First-principles data

When anatase HfO$_{2}$ (I4$_{1}$/amd) is calculated with optB88-vdW, the hole effective mass m$_{h}$* harmonically averaged over directions is 1.804 m_e. We ran PBE+D3(BJ) on InB$_{7}$N$_{8}$ (Cmm2) (remark: doubtful) and found that its hole effective mass m$_{h}$* harmonically averaged over directions is 0.695 m_e. We ran GGA-PBE on magnesite (MgCO$_{3}$) and found that its hole effective mass m$_{h}$* harmonically averaged over directions is 3.301 m_e. When LuTaO$_{4}$ (P$\bar{4}$m2) is calculated with GGA-PBE, the hole effective mass m$_{h}$* harmonically averaged over directions is 1.436 m_e.